Simulation summary

HISS gives SrAsH in P21/m an electron effective mass m* of 0.41 m0.

GGA-PBEsol predicts that RuSeTe in P21/c has an electron effective mass m* of 0.76 m0.

GGA-PBEsol predicts that NiSn2F6 in P-3 has an electron effective mass m* of 2.48 m0.

GGA-PBEsol gives Cs2PtI2Br2 in Pmm2 an electron effective mass m* of 0.72 m0.

GGA-PBEsol gives Sr2CaAsPO8 in R3m an electron effective mass m* of 0.47 m0.

HLE17 predicts that AgGaOS in P21/c has an electron effective mass m* of 0.36 m0.

GGA-PBEsol predicts that AuCs5O2Te in P4/mmm (remark: doubtful) has an electron effective mass m* of 0.56 m0.

r²SCAN gives AgLiSrO2 in P-4m2 an electron effective mass m* of 0.73 m0.

GGA-PBEsol gives AgYCaSrSe4 in P2/m an electron effective mass m* of 0.41 m0.

GGA-PBEsol gives AlAgSeS in I212121 an electron effective mass m* of 0.17 m0.

HSE gives a sheet of ordered GeS0.25Se0.75 in Cmc21 (2 layers) (remark: doubtful) an electron effective mass m* of 0.23 m0.

GGA-PBEsol predicts that Cs2Tl3I5 in C2/m has an electron effective mass m* of 0.83 m0.

r²SCAN predicts that Zn2CdMg2Se5 in I-4m2 has an electron effective mass m* of 0.16 m0.

rev-vdW-DF2 gives Sn3MgO4 in I4mm (remark: doubtful: differences from other cells or methods may come from unequal k-meshes, smearings or other settings) an electron effective mass m* of 0.49 m0.

r²SCAN+D3(BJ) gives a sheet of CuAsO2 in P-1 (1 layer) an electron effective mass m* of 1.37 m0.

BEEF-vdW predicts that SnCdCl6 in R-3 has an electron effective mass m* of 0.51 m0.